Q: What does PBEsol ΔSCF on r²SCAN+rVV10 geometries give for a Ru atom (in a molecule with no bond to the surface; bonded to 7 C) of intact adsorbed tricarbonyl(1,3-cyclohexadiene)ruthenium on amorphous Al2O3 with 7.2 OH per nm² (coverage 0.90 per nm²) (remark: not checked against measurements; one small patch, and a learned potential made the glass; the surface is metastable, as it has a lower form; less sure for a transition metal in a compound)?
A: The core-level Ru 3d5/2 binding-energy shift (relative to Ru bonded to 7 C in gaseous Ru(chd)(CO)3) is -0.25 eV.

Q: What does r²SCAN ΔSCF on r²SCAN+rVV10 geometries give for a Ru atom (in a molecule with no bond to the surface; bonded to 10 C) of intact adsorbed RuCp2 on amorphous InGaZnO4 with 6.9 OH per nm² (coverage 0.86 per nm²) (remark: not checked against measurements; one small patch, and a learned potential made the glass; the surface is metastable, as it has a lower form; less sure for a transition metal in a compound)?
A: The core-level Ru 3d5/2 binding-energy shift (relative to Ru bonded to 10 C in gaseous RuCp2) is -0.41 eV, the initial-state part of the Ru 3d5/2 shift (relative to Ru bonded to 10 C in gaseous RuCp2) is 0.47 eV and the final-state (screening) part of the Ru 3d5/2 shift (relative to Ru bonded to 10 C in gaseous RuCp2) is -0.88 eV.

Q: What does RPBE ΔSCF on r²SCAN+rVV10 geometries give for a Ru atom (bonded to 6 C, and to 2 Ru and 2 Al of the surface) of intact adsorbed RuCp2 on bare RuAl(110) (coverage 1.00 per nm²) (remark: its lab check passed, but had no case like this; partly dissociated, with a bond stretched by over 18%; at best metastable, as a reacted form is lower; less sure for a transition metal in a compound)?
A: The core-level Ru 3d5/2 binding-energy shift (relative to the substrate's own line) is 0.96 eV.

Q: What does PBEsol ΔSCF on r²SCAN+rVV10 geometries give for a Ru atom (bonded to 9 C, and to Ge of the surface) of intact adsorbed RuCp2 on bare Ge(100) in the p(2×2) buckled-dimer reconstruction (adsorbed at a surface density of 0.78 × 10¹⁴ per cm²) (remark: not checked against measurements; partly dissociated, with a bond stretched by over 18%; less sure for a transition metal in a compound)?
A: The core-level Ru 3d5/2 binding-energy shift (relative to Ru bonded to 10 C in gaseous RuCp2) is -0.45 eV.

Q: What does RPBE ΔSCF on r²SCAN+rVV10 geometries give for a Ru atom (in a molecule with no bond to the surface; bonded to 10 C) of intact adsorbed Ru(EtCp)2 on ruthenium (0001) bearing a complete H adlayer in the fcc positions (adsorbed at a surface density of 0.99 × 10¹⁴ per cm²) (remark: not checked against measurements; a charge-transfer final state, so the main line may lie higher; less sure for a transition metal in a compound)?
A: The core-level Ru 3d5/2 binding-energy shift (relative to Ru bonded to 10 C in gaseous Ru(EtCp)2, after adding the adsorbate-free surface's work function) is -0.62 eV.